With HSE06, we obtain for arsenic-site germanium in CuAsSe (No. 62) (1 in 8) a density of states within about 0.4 eV of the Fermi level of 0.153 states/eV per atom.
With r2SCAN, we obtain for a neutral strontium monovacancy (12-fold site) in Sr-Rh-Ga compound Sr$_{6}$RhGa$_{2}$ (No. 157) (27-atom cell) a density of states within about 0.4 eV of the Fermi level of 0.661 states/eV per atom.
Calculations on Zr$_{2}$RhNiCu$_{2}$In$_{2}$ (No. 115) with HSE12s yield a density of states within about 0.4 eV of the Fermi level of 0.454 states/eV per atom.
Calculations on the calcium hafnium antimonide CaHfSb$_{2}$ (No. 166) with revTPSS yield a density of states within about 0.4 eV of the Fermi level of 0.252 states/eV per atom.